Computed values

Hf5NbPd2 [I4/mmm] / r²SCAN (remark: doubtful: the cell and its end members may not have kept one structure) / energy of mixing ΔE_mix (reference states: Nb3Pd and Hf3Pd, both in space group Cmmm) -19.29 meV/atom